First-principles data

We ran DFT (r2SCAN) on LiNbRhIn (F-43m, No. 216) and found that its volume is 15.7 Å³/atom.
We ran DFT (PBEsol) on a (11-20)-oriented surface of BaIrPdO6 (P312, No. 149) (5.2 Å film) and found that its work function is 5.93 eV.
We ran TM on Zn substituting for Ge in Zr3PdAl3Ge2 (P31m, No. 157) (1 in 6) and found that its density of states within about 0.4 eV of the Fermi level is 0.630 states/eV per atom.
When the neutral Sn vacancy (site 3 of 3) in Sn5STe4 (C2/m, No. 12) (30-atom cell) is calculated with r²SCAN+rVV10, the theoretical widest gap near the Fermi level is 0.288 eV and the theoretical gap between filled and empty levels is 0.000 eV.
When a sheet of AuTlBr4 (C2/m) (2 layers) is calculated with SG4, the electron affinity is 5.55 eV.
When Ge substituting for Ga in In3Ga2AlAs6 (Pmm2, No. 25) (1 in 4) is calculated with DFT (r2SCAN) (remark: doubtful), the substitution energy is 1.41 eV.
When HfZrPtTe6 (P3m1, No. 156) is calculated with HSE06+D3(BJ), the density of states within about 0.4 eV of the Fermi level is 0.174 states/eV per atom.
When MoPd4 (R-3m) is calculated with DFT (PBEsol), the density of states within about 0.2 eV of the Fermi level is 1.185 states/eV per atom.
We ran r²SCAN+SOC on LaHfAu2Ga2 (P-6m2) and found that its density of states within about 0.2 eV of the Fermi level is 0.662 states/eV per atom.
When neutral H in an interstitial position in BaCuSi (P4/nmm, No. 129) (24-atom cell) is calculated with hybrid DFT (HSE06), the density of states within about 0.4 eV of the Fermi level is 0.424 states/eV per atom.
When Cd substituting for Al (site 2 of 4) in Al4HfZr2C6 (R3m, No. 160) (1 in 16) is calculated with mBEEF, the density of states within about 0.4 eV of the Fermi level is 0.161 states/eV per atom.
We ran DFT (PBEsol) on a (11-20)-oriented surface of Hf2VCN2 (P3m1, No. 156) (4.7 Å film) and found that its surface energy is 3.18 J/m2.